At the r2SCAN+rVV10 level, MgCdSiS₄ [No. 82] shows a mean atomic volume of 22.2 Å3/atom.
According to r²SCAN, ordered FeSe₀.₅S₁.₅ [No. 7] has a mean atomic volume of 13.9 Å3/atom.
According to r2SCAN+U, Mn₂FeAsO₈ [No. 71] has a mean atomic volume of 9.5 Å3/atom.
According to r²SCAN, CsAuSb [No. 64] has a mean atomic volume of 39.2 Å3/atom.